DFT results

crystal	symmetry	method	remark	result
MoAsP	Pmn2₁, no. 31	PBEsol	-	largest normal-mode wavenumber at the simulation cell's Brillouin-zone center 455.2 cm^-1; enthalpy of mixing ΔH_mix from the P6̄m2 end members MoAs₂ and MoP₂ 9.821 meV/atom
tetragonal perovskite SrSnO₃	-	PBEsol+U	-	largest normal-mode wavenumber at the simulation cell's Brillouin-zone center 729.2 cm^-1
CdInPSe	R3m, no. 160	MACE-MPA-0 (machine-learned potential)	-	largest normal-mode wavenumber at the simulation cell's Brillouin-zone center 310.4 cm^-1
Sb	C2/m, no. 12	optB88-vdW	-	largest normal-mode wavenumber at the simulation cell's Brillouin-zone center 157.6 cm^-1
Li6Cl2IBr3	P1	r²SCAN	-	largest normal-mode wavenumber at the simulation cell's Brillouin-zone center 374.2 cm^-1; enthalpy of mixing ΔH_mix from the Imm2 end members Li₃ClI₂ and Li₃ClBr₂ 3.666 meV/atom
MgS₂	Pa3̄, no. 205	PBEsol	-	largest normal-mode wavenumber at the simulation cell's Brillouin-zone center 490.8 cm^-1
ordered Rb₀.₅Li₀.₅I	Immm, no. 71	PET-OMat-S (machine-learned potential)	-	largest normal-mode wavenumber at the simulation cell's Brillouin-zone center 309.5 cm^-1
FrMnBr₃	P6₃/mmc, no. 194	r²SCAN	not the ground state	largest normal-mode wavenumber at the simulation cell's Brillouin-zone center 220.9 cm^-1; maximum local spin moment 4.602 Bohr magnetons
ordered PtSe₀.₅S₀.₅	Fmmm, no. 69	r²SCAN	-	largest normal-mode wavenumber at the simulation cell's Brillouin-zone center 397.9 cm^-1; enthalpy of mixing ΔH_mix from the P42/mmc end members PtS and PtSe 23.69 meV/atom
In₂SeBr₆	I4/m, no. 87	HSE06	-	largest normal-mode wavenumber at the simulation cell's Brillouin-zone center 209.7 cm^-1
CsBiO2	C2/c	r²SCAN	-	largest normal-mode wavenumber at the simulation cell's Brillouin-zone center 566.5 cm^-1
SrCa2Zr3N6	C2/m	HSE06	-	largest normal-mode wavenumber at the simulation cell's Brillouin-zone center 621.9 cm^-1; enthalpy of mixing ΔH_mix from the R3̄m end members CaZrN₂ and SrZrN₂ 13.87 meV/atom
Mo₃Ni	Pm3̄n, no. 223	PBEsol	-	largest normal-mode wavenumber at the simulation cell's Brillouin-zone center 300.4 cm^-1; Poisson's ratio ν_H in the Hill approximation 0.313; aggregate compressional wave velocity V_P 6.452 km/s; transverse sound velocity v_t of the polycrystalline aggregate 3.369 km/s; θ_D from elastic constants 464.6 K
B1 SrTe	-	PBEsol	-	largest normal-mode wavenumber at the simulation cell's Brillouin-zone center 128.2 cm^-1
AlInGa2P3As	Cm	HSE06	-	largest normal-mode wavenumber at the simulation cell's Brillouin-zone center 441.3 cm^-1; enthalpy of mixing ΔH_mix from the Fmm2 end members In₂Ga₂P₃As and Al₂Ga₂P₃As -1.477 meV/atom
ordered GaP₀.₅Sb₀.₅	I4̄2d, no. 122	PET-OMAD-S+D3(BJ) (machine-learned potential)	-	largest normal-mode wavenumber at the simulation cell's Brillouin-zone center 367.2 cm^-1